Calculated properties

compound & space group & system & method & theoretical smallest direct gap [eV] \\
\hline
Na$_6$S$_5$O & P3, no. 143 & ε_[1$\bar{1}$00] = +2%, uniaxial & r2SCAN & 1.613 \\
NaMgSb & P4/nmm & - & PBEsol & 1.122 \\
ordered Cd$_{0.75}$Zn$_{0.25}$Se & Pm, no. 6 & - & r2SCAN & 1.154 \\
Pb$_2$SnTiO$_6$ & R3m, no. 160 & (0001)-plane biaxial strain: +1% & HSE06 & 3.979 \\